Computed values

compound & case & theory & remark & result \\
\hline
bare molybdenum(110) & reaction [C5H7O2]* + Mo(MeCp)(CO)2(NO) → [C5H7O2]Mo(MeCp)(CO)(NO)* + CO (Mo(MeCp)(CO)2(NO) = dicarbonyl(methylcyclopentadienyl)(nitrosyl)molybdenum) at a full inhibitor layer of acetylacetone (enol) (bound by Hacac → C5H7O2* + ½ H2; 3.3 per nm²), A = 1.54 nm² per cell & optB88-vdW//r²SCAN+rVV10 & not checked against measurements & reaction energy before product desorption, relative to the separated reactants 1.52 eV; reaction energy including product desorption, relative to the separated reactants 1.54 eV \\
Si(111) whose top-layer Si atoms each carry one H & etch step (*Si)GeBr3 → *SiBr + GeBr2(g) (GeBr2 leaving), surface area of 1.15 nm² per cell & r²SCAN+rVV10 & not checked against measurements & surface reaction energy before product desorption 0.42 eV \\